{"formula": "2H-tantalum disulphide", "xc": "rVV10", "density of states within about 0.4 eV of the Fermi level [states/eV per atom]": 0.654}
{"formula": "tetragonal CoFeTa4", "sg": "I422", "xc": "MS0", "density of states within about 0.4 eV of the Fermi level [states/eV per atom]": 0.957}
{"formula": "tetragonal Ni2PdFe", "sg": "P4/mmm", "xc": "MS1", "density of states within about 0.4 eV of the Fermi level [states/eV per atom]": 0.624, "spin polarisation near the Fermi level [%]": -59.07, "largest spin moment on one atom [μB]": 3.262}
{"formula": "Ru2Co2Cu2AlGa", "sg": "P4mm", "case": "1 + 1 superlattice", "xc": "vdW-DF-cx", "density of states within about 0.4 eV of the Fermi level [states/eV per atom]": 1.169, "spin polarisation near the Fermi level [%]": -27.47, "largest spin moment on one atom [μB]": 0.908}
{"formula": "hexagonal InNiPtY", "sg": "P63mc", "xc": "r²SCAN", "density of states within about 0.4 eV of the Fermi level [states/eV per atom]": 0.580}
{"formula": "hexagonal MoCrMg2N4", "sg": "P-6m2", "case": "m/n superlattice, m = 1, n = 1", "xc": "r²SCAN-L", "density of states within about 0.4 eV of the Fermi level [states/eV per atom]": 0.100}
{"formula": "orthorhombic WVB4", "sg": "Pmmm", "case": "m/n superlattice, m = 1, n = 1", "xc": "r²SCAN", "density of states within about 0.4 eV of the Fermi level [states/eV per atom]": 0.439}
{"formula": "monoclinic Ag4Au2PtNi", "sg": "Pm", "case": "m/n superlattice, m = 1, n = 1", "xc": "v2-sregTM", "density of states within about 0.4 eV of the Fermi level [states/eV per atom]": 0.555}
{"formula": "tetragonal InCuY2C", "sg": "P4/mmm", "xc": "HSE12s", "density of states within about 0.4 eV of the Fermi level [states/eV per atom]": 0.511}
{"formula": "triclinic Bi2Sn2Te3Se3", "sg": "P-1", "case": "m/n superlattice, m = 2, n = 2", "xc": "MS-B86bl", "density of states within about 0.4 eV of the Fermi level [states/eV per atom]": 0.374}
{"formula": "tetragonal AlMgZn2Y4", "sg": "P4/mmm", "case": "m/n superlattice, m = 2, n = 2", "xc": "PBEsol", "density of states within about 0.4 eV of the Fermi level [states/eV per atom]": 0.790}
{"formula": "tetragonal AuRhSr4", "sg": "P4/mmm", "case": "m/n superlattice, m = 1, n = 1", "xc": "PBEsol", "density of states within about 0.4 eV of the Fermi level [states/eV per atom]": 0.429}
{"formula": "orthorhombic Pt2Ni3Co3", "sg": "Pmmm", "case": "m/n superlattice, m = 1, n = 1", "xc": "PBEsol+SOC", "density of states within about 0.4 eV of the Fermi level [states/eV per atom]": 1.252, "largest spin moment on one atom [μB]": 1.732, "largest orbital moment on one atom, in size [μB]": 0.097}
{"formula": "monoclinic NiCoPtIr3", "sg": "Pm", "case": "m/n superlattice, m = 1, n = 1", "xc": "vdW-DF-cx", "density of states within about 0.4 eV of the Fermi level [states/eV per atom]": 1.289, "spin polarisation near the Fermi level [%]": -21.87, "largest spin moment on one atom [μB]": 1.869}
{"formula": "NiAs-type aluminum monophosphide", "xc": "LDA", "density of states within about 0.4 eV of the Fermi level [states/eV per atom]": 0.200, "shear modulus (Hill average) [GPa]": 51.16, "Young's modulus (Hill average) [GPa]": 133.4, "elastic constant C11 [GPa]": 182.3, "elastic constant C12 [GPa]": 74.04, "elastic constant C13 [GPa]": 77.68}
{"formula": "monoclinic CdZnSb2P2", "sg": "Pm", "case": "m/n superlattice, m = 1, n = 1", "xc": "MS0", "density of states within about 0.4 eV of the Fermi level [states/eV per atom]": 0.315}